Calculated properties

Task: estimate the r2SCAN result for ordered CuGa0.5Al0.5Se2 (I-4, tetragonal) (+3.6% shear strain between [110] and [001]).
Answer: computed min. direct gap 0.944 eV

Task: estimate the DD-r²SCANH result for HfSSe (C2/m, monoclinic).
Answer: computed min. direct gap 1.613 eV

Task: estimate the LC-ωPBE result for Na3OI (Pm-3m).
Answer: computed min. direct gap 8.706 eV

Q: What does r2SCAN give for LaLuCu2O2Se2 (P4mm, tetragonal) (-1% biaxial strain in the (100) plane)?
A: The computed min. direct gap is 1.485 eV.

Task: estimate the LDA result for B2CS (I-42d, tetragonal).
Answer: computed min. direct gap 1.182 eV

Task: estimate the vdW-DF2 result for Li3NbO4 (I4/mmm, tetragonal) (+1.5% biaxial strain in the (110) plane, other dimensions held).
Answer: computed min. direct gap 1.139 eV

Task: estimate the r2SCAN result for Ba3P2O2S6 (P-3m1, trigonal).
Answer: computed min. direct gap 2.457 eV

Experiment gives SiC (3C, F-43m) a smallest direct gap of 6.0 eV (298 K).
Q: What does HSE03 give for 2H-SiC?
A: The computed min. direct gap is 4.846 eV.

Task: estimate the PBE0 result for NaCuHgSnS4 (I-4, tetragonal) (on the lattice of AgCuHgSnS4).
Answer: computed min. direct gap 2.053 eV

Q: What does PBEsol give for RbScSnBr6 (P312, trigonal)?
A: The computed min. direct gap is 2.599 eV.

Task: estimate the DD-r²SCANH result for Lu3YO6 (P3m1, trigonal) (on the lattice of La3YO6).
Answer: computed min. direct gap 5.496 eV

Task: estimate the HSE12+SOC result for Ga2C (P6_3/mmc, hexagonal) (on the lattice of Al2C).
Answer: computed min. direct gap 2.470 eV

Q: What does HSE06 give for LaTeO (I4/mmm)?
A: The computed min. direct gap is 1.218 eV.

Q: What does TASK give for K2CuIrH6 (P-3m1) (+1% biaxial strain in the (0001) plane)?
A: The computed min. direct gap is 2.792 eV.

Task: estimate the PBEsol result for CaBeF4 (I4_1/a, tetragonal).
Answer: computed min. direct gap 8.048 eV

Task: estimate the r2SCAN result for Al2CO (R-3m, rhombohedral).
Answer: computed min. direct gap 1.221 eV

Q: What does r²SCANh give for PbSH2 (Cm, monoclinic)?
A: The computed min. direct gap is 3.114 eV.

Q: What does DD-PBE0 give for Al3As2Sb (I-4m2, tetragonal) (+0.75% biaxial strain in the (110) plane)?
A: The computed min. direct gap is 1.592 eV.

Task: estimate the r²SCAN0 result for ordered CdSiP0.5Sb0.5As (C2, monoclinic) (-1% uniaxial strain along [010]).
Answer: computed min. direct gap 2.174 eV, strain-induced change in total energy 0.541 meV atom⁻¹ and uniaxial stress (tension positive) -0.710 GPa

Task: estimate the TASK result for Ga2SSe2 (Imm2, orthorhombic) (+1% biaxial strain in the (001) plane).
Answer: computed min. direct gap 2.670 eV

Task: estimate the HSE06 result for ordered Cu2HgSi0.5Ge0.5S4 (Pm, monoclinic) (+1% uniaxial strain along [100], other dimensions held).
Answer: computed min. direct gap 1.439 eV, strain-induced change in total energy 0.860 meV atom⁻¹ and uniaxial stress (tension positive) 1.368 GPa

Task: estimate the HSE06+D3 result for ordered InSeBr0.5I0.5 (Cm, monoclinic) (on the lattice of In2Te2BrI).
Answer: computed min. direct gap 2.410 eV

Task: estimate the HSE06 result for La2Y2O4TeSe (Amm2).
Answer: computed min. direct gap 2.998 eV

Experimentally, CuAlS2 (chalcopyrite, I-42d) has a band gap of 3.49 eV (direct).
Task: estimate the LDA result for CuAlS2 (P-4m2, tetragonal).
Answer: computed min. direct gap 1.531 eV